Pca2_1 HfO2 (111) slab in vacuum (2 cation layers), polar axis along c, clean surfaces by one-shot HSE06 on r²SCAN+rVV10 orbitals and geometries (remark: not checked against measurements; includes the effect of the field from its faces' net charge) -> slab energy in excess of the bulk crystal divided by the total area of both surfaces 1.229 J m⁻², excess energy over the monoclinic bulk crystal (space group P21/c) 933.4 meV per cation
Pca2_1 ZrO2 (011) slab in vacuum (8 cation layers), polar axis ∥ c, 1×2 cell (76 Å²), OH⁻ adsorption on the (+) face and H⁺ adsorption on the (−) face, 3 each per cell by LDA on r²SCAN+rVV10 geometries (remark: not checked against measurements; includes the effect of the field from its faces' net charge; it may have no barrier to the lower form; only metastable) -> surface excess energy per unit area relative to the parent crystal and gaseous H2O at 0 K, averaged over both sides 0.967 J m⁻², energy with respect to the bulk monoclinic (P21/c) phase and isolated H2O at 0 K 325.4 meV per cation
a free-standing (111) film of 5 cation layers cut from polar orthorhombic (Pca21) Hf0.5Zr0.5O2, polar axis c, Hf and Zr in alternate planes, with 2 × (OH⁻ added on the positive face and H⁺ added on the negative face) per 45 Å² cell by r²SCAN on r²SCAN+rVV10 geometries (remark: not checked against measurements; includes the effect of the field from its faces' net charge; it may have no barrier to the lower form; only metastable) -> surface excess energy per unit area relative to the parent crystal and gaseous H2O at 0 K, averaged over both sides 0.798 J m⁻², energy with respect to the bulk monoclinic (P21/c) phase and isolated H2O at 0 K 280.8 meV per cation, adsorption energy ΔE_ads of H2O on the bare slab, normalized per pair of surface charges added (negative if stabilizing) -1.743 eV